Computed values

Si, Au substitutional next to the vanadium interstitial, μ_tot(q = 0) = 2 μB, μ_tot(q = -1) = 3 μB
functional: DD-r2SCAN
remark: such values missed their lab check
PL FWHM (0 K, electron capture, initial charge 0): 0.11 eV
luminescence band width at 0 K for capture of a hole by the defect with charge -1: 0.07 eV

(La, N) co-substituted perovskite BaTiO3 (1 La on Ba sites and 1 N on O sites per 8 formula units), lowest-energy configuration found, zero stress, space group Cm, pseudocubic axes with a ≤ b ≤ c
functional: PBEsol on r2SCAN+rVV10 geometries
remark: this method missed its lab check
electronic contribution to the permittivity along a: 6.32
high-frequency dielectric constant along b: 6.32
cc component of the high-frequency dielectric tensor ε_∞: 6.24

2H-WSe2, Cl incorporated on the Se sublattice next to P incorporated on the Se sublattice, 2H polytype, at the measured lattice, charge 0, C3v symmetry, local vibrational mode: the 2nd highest of 2, 2-fold degenerate
functional: r²SCAN
ω_harm: 346 cm⁻¹
harmonic mode frequency computed with fewer finite displacements for comparison across exchange-correlation functionals: 348 cm⁻¹

4H-SiC [P6_3mc], Si on the C site next to Ti incorporated on the Si sublattice, 4H polytype, charge +3, Cs symmetry, atom: the defect's Si, with 4 C, 1 Ti and 3 Si as neighbours
functional: r²SCAN
remark: the ground state's spin is unsure
Einstein frequency along the stiffest axis (all other atoms fixed): 571 cm⁻¹
second-highest vibrational wavenumber from the single-atom partial Hessian (all other atoms frozen): 520 cm⁻¹
Einstein wavenumber along the softest principal axis (all other atoms fixed): 479 cm⁻¹

bare Ta(110) surface, ordered monolayer of the carboxylic acid C13H10O2 (R-COOH → RCOO* + ½ H2, R = biphenyl-4-yl), 2-molecule cell, 4.35 molecules/nm²
functional: optB88-vdW on rev-vdW-DF2 geometries
remark: not checked against measurements; noisy by about 0.05 eV
work function of the bare surface: 4.99 eV

AlN [P6_3mc], ordered alloy with Bi on 1 of 8 N sites, wurtzite-type, uncharged Al8N7Bi cell in space group P3m1, under pure shear stress along [-12-10] on (10-10), remaining stresses relaxed
functional: r²SCAN
strain energy at 15.5% shear strain: 67.3 meV/atom
strain energy at 17.5% shear strain: 80.7 meV/atom

TaN [Fm-3m], free-standing 0.61 nm diameter [100] nanowire, periodic Ta6N6 cell of 12 atoms, current parallel to the wire, at 300 K
functional: RPBE on rescaled r2SCAN geometries
remark: not checked against measurements; partly reconstructed from the ideal cut
G_ball (ΔE_F = -0.2 eV): 5.59 G₀
G_ball (ΔE_F = -0.1 eV): 5.19 G₀
G_ball (ΔE_F = +0.1 eV): 5.18 G₀
G_ball (ΔE_F = +0.2 eV): 5.01 G₀

H3PO4-assisted Si-N hydrolysis step in aqueous etching of SiCN (modeled by the SiF3-N(CH3)2 cluster), associative pathway, 3 additional explicit waters, etchant concentration 1 mol/L
functional: PBE0-D3(BJ)/SMD//B3LYP-D4
remark: this method missed its lab check
Gibbs energy change ΔG for forming the prereaction complex from the separated reactants at 25 °C: 22.2 kJ mol⁻¹
relative Gibbs energy of TS1 (Si-O bond forming and H transfer, 25 °C, separated reactants taken as zero): 29.4 kJ mol⁻¹
Gibbs free energy of the first intermediate (adduct) relative to the separated reactants at 25 °C: -47.0 kJ mol⁻¹
Gibbs free energy of TS2 (Si–O bond formation) relative to the separated reactants at 25 °C: -14.2 kJ mol⁻¹
relative Gibbs energy of the adduct INT2 (25 °C, separated reactants as zero): -57.8 kJ mol⁻¹
Gibbs energy ΔG at 25 °C of the third TS referenced to the separated reactants (Si–O bond rupture accompanied by 2 hydrogen transfers): 1.0 kJ mol⁻¹

bilayer of a-Al2O3 on top of a-In3GaZn2O8, O atom (bonded to 1 N at 1.39 Å and 2 Ga at 1.92 to 2.02 Å; bonded to the added N; 1.9 Å into the amorphous In3GaZn2O8 from the interface) at an O vacancy with added NH (charge +6; 0.6 Å into the amorphous In3GaZn2O8 from the interface) in a stack
functional: PBEsol ΔSCF on HSE06 geometries
remark: atoms' shifts narrowly missed their lab check; one small model of the interface; includes a wider rearrangement of the stack; an unsure alignment; atoms move off their sites; the passivant doesn't stay bonded at the defect
O 1s CLS vs. mean BE inside defect-free a-In3GaZn2O8: 4.02 eV
ΔE_init(O 1s) relative to the mean binding energy inside defect-free a-In3GaZn2O8: 3.34 eV
ΔBE(O 1s), final-state component, w.r.t. avg. BE inside defect-free a-In3GaZn2O8: 0.68 eV

Ge, Ta substitutional, at the measured lattice, charge -1, spin 1, about Td symmetry, nucleus: Ta with 4 Ge at 2.52 Å, part of the defect and with the most spin
functional: HSE06
local spin population from Voronoi analysis: 1.444 electrons
atomic s spin population ρ_s (PAW sphere): 0.252 electrons
p contribution to the site's PAW-sphere spin magnetisation: -0.002 electrons
atomic d spin population ρ_d (PAW sphere): 1.098 electrons
f-projected spin magnetization within the atom's PAW sphere: -0.001 electrons

In-Zn-O in the amorphous phase (In:Zn at. ratio 1:5), Zn atom (bonded to 4 O; 2.46 Å from the defect) at interstitial H (charge -1; as a hydroxyl; nearest metals Zn at 2.5 Å, Zn at 2.5 Å, Zn at 2.5 Å, Zn at 2.6 Å and Zn at 3.1 Å)
functional: r²SCAN
remark: such values missed their lab check; a learned potential made the glass; it may ionize in a larger cell; metals trap two of the electrons, and in HSE06 such forms are almost never as stable as charge +1
zinc-67 quadrupolar coupling C_Q: 14.0 MHz
asymmetry parameter of the nuclear quadrupole interaction: 0.60

HfO2/SiO2 gate stack on Si(110), O atom (bonded to 4 Hf at 2.10 to 2.38 Å; 2.7 Å from the defect's centre; 4.2 Å into the amorphous HfO2 from the SiO2/HfO2 interface nearest the channel's lower face) at an O vacancy (charge 0; 4.8 Å into the amorphous HfO2 from the SiO2/HfO2 interface nearest the channel's upper face) in a stack
functional: PBEsol ΔSCF on HSE06 geometries
remark: atoms' shifts narrowly missed their lab check; one small model of the interface; not converged with the cell's size
O 1s BE shift vs. the same atom without the defect: 0.27 eV
initial-state O 1s binding energy shift relative to the same atom in the defect-free structure: 0.42 eV

Rh interstitial in a-GeS2, most stable site in each amorphous cell, cell-averaged
functional: r2SCAN+rVV10 on r2SCAN geometries
remark: not checked against measurements; a learned potential made the glass; the guest binds to a flaw of the glass in some cells; an electronic state is unsure; charge or spin leaves the guest in some cells; inside a band
(3+/2+) CTL above the VBM: -0.59 eV
(2+/+) CTL above the VBM: -0.50 eV

CoCl2* on Co/Si-terminated CoSi(100) precovered with 3.4 N(CH3)2/nm², in-plane cell area 1.17 nm²
functional: optB88-vdW//rev-vdW-DF2
remark: the same calculation in rev-vdW-DF2 missed its lab check on clean surfaces
E_ads (negative if bound): -3.28 eV
adsorption energy penalty vs. the clean surface (positive = weaker binding): 0.57 eV

oxygen vacancy with 2 incorporated fluorine atoms near the interface of amorphous La2O3 on amorphous SiO2, within non-crystalline La2O3, 0.5 Å from interface no. 1
functional: HISS
remark: one site in one model; a metastable level in HSE06; the same calculation in HSE06 missed its lab check
thermodynamic transition level ε(-1/-2) relative to the valence band maximum of amorphous La2O3: 3.06 eV

the aqueous cleavage of the Si-C bond of Si(CH3)(OH)2-CH3 (a cluster model of a low-k organosilicate) by F⁻, 3 further explicit waters, etchant at 1 mol/L, associative path
functional: B3LYP-D4/C-PCM
remark: this method missed its lab check
free energy difference at 25 °C between the two points that fix the ωB97M-V barrier (upper minus lower): 191.4 kJ mol⁻¹

wurtzite ZnO [P63mc], N on O's site next to Na on Zn's site, charge -1, C3v symmetry, local vibrational mode: the highest of 2, 2-fold degenerate
functional: PBEsol at r2SCAN's lattice
remark: its lab check passed, but had no case like this
ω_harm: 617 cm⁻¹

fragmentation of surface-bound Ru(cyclo[CH2CHCHCHCHCH]) into Ru and cyclo[CH2CHCHCHCHCH] adsorbates on the (110) face of RuAl (Al/Ru-terminated)
functional: harmonic transition-state theory on RPBE//rev-vdW-DF2
remark: an adsorbate's ring lies on the surface, and has nearly left its metal; DFT didn't follow the whole path; further bonds break past the saddle
log10 of the forward rate constant in s⁻¹ at 200 °C: 0.0
log10 of the forward rate constant in s⁻¹ at 300 °C: 2.3
log10 of the forward rate constant in s⁻¹ at 400 °C: 4.0

amorphous In-Ga oxide (In:Ga = 1:5), In atom (neighbours O at 2.04, 2.09, 2.11, 2.13 and 2.24 Å; nearest metal Ga at 2.90 Å; 3.34 Å from the defect) at an O vacancy with one H 3.9 Å away (charge 0; as H on metal; the missing O was bonded to 1 In and 2 Ga; the metals nearest to the vacant site are Ga at 1.8 Å, In at 1.8 Å, Ga at 2.3 Å, In at 3.3 Å and Ga at 3.5 Å)
functional: HSE06 on r2SCAN geometries
remark: not checked against measurements; a learned potential made the glass; this method's Ga and In couplings were 30 to 70% too small in two measured radicals; the isotropic part lacks core polarization; this form is never the stable one in HSE06
isotropic part of the ¹¹⁵In hyperfine tensor: -39.0 MHz
A_min(¹¹⁵In) (hyperfine principal value of smallest magnitude): -37.5 MHz
middle eigenvalue of the In-115 hyperfine matrix (ordered by magnitude): -39.1 MHz
principal hyperfine parameter A_ii of ¹¹⁵In (largest in magnitude): -40.3 MHz

HfO2/Ge(001) stack, Ge atom (bonded to 1 Cl at 2.22 Å and 3 Ge at 2.43 to 2.55 Å; bonded to the added Cl; 0.8 Å into the Ge from the interface) at a Ge dangling bond (backed by three Ge) with added Cl (charge 0; 0.2 Å into the amorphous HfO2 from the interface) in a stack
functional: PBEsol ΔSCF on HSE06 geometries
remark: atoms' shifts narrowly missed their lab check; one small model of the interface; includes a wider rearrangement of the stack
Ge 2p XPS chemical shift from the mean binding energy inside the defect-free germanium: 0.49 eV
Ge 2p core-level shift in the initial-state approximation, relative to the average for atoms inside the germanium in the absence of the defect: 0.37 eV
final-state contribution to the Ge 2p core-level shift relative to the mean line inside defect-free Ge: 0.12 eV

polar orthorhombic (Pca21) HfO2 with Y on 3.12% of the cation sites and F on 1.56% of the anion sites, unstressed, one Hf31YO63F special quasi-random structure, single-domain, long axis labelled 1, positive 3 along the polarization relative to the fluorite parent phase
functional: HSE06
remark: not checked against measurements
elastic stiffness C44: 98 GPa
elastic stiffness C55: 89 GPa
elastic stiffness C66: 132 GPa

AlH(CH3)2(a) → Al(CH3)2(a) + H(a) on the Al-terminated (10-11) face of Ni2Al3
functional: RPBE//rev-vdW-DF2
remark: this method puts whole depositions too far uphill
reaction energy at infinite separation of the adsorbed species: 0.13 eV

clean W(100) surface, one impact of a neutral 25 eV He atom, at normal incidence, lateral offsets 1.86 Å and 1.99 Å from two W atoms at the top, surface at 0 K
functional: r2SCAN molecular dynamics
remark: one trajectory, not a mean
largest depth attained by He along the inward normal from the uppermost host atom (negative above it): 8.22 Å
minimum projectile–W separation during the impact: 1.04 Å
peak recoil kinetic energy of any single W atom in the slab: 3.35 eV

the aqueous cleavage of the Si-O bond of Si(OH)F2-OSiH3 (a cluster model of SiO2) by acid hydrolysis with H3O⁺, 4 further explicit waters, etchant at 1 mol/L, associative path
functional: ωB97M-V/SMD//B3LYP-D4
remark: this method missed its lab check; probably too high, as the hydronium must stay beside the bond
free energy of activation ΔG_act (25 °C, max. rise from reactants or any prior minimum): 61.5 kJ mol⁻¹
per-bond log10 TST rate (rate in s⁻¹) for 1 M etchant at T = 25 °C: 2.0
log_10 of the per-bond second-order Eyring rate constant (M⁻¹ s⁻¹) at 25 °C in the dilute limit: 2.0